DFT results

initially bare monoclinic WO3(001), after replacing 3.7 O per nm² by S, 1.08 nm² cell
functional: HSE06//r2SCAN+rVV10
highest occupied energy level in the top half of the slab with respect to vacuum: -7.77 eV
local LUMO energy in the slab's upper half (vacuum level as zero): -5.87 eV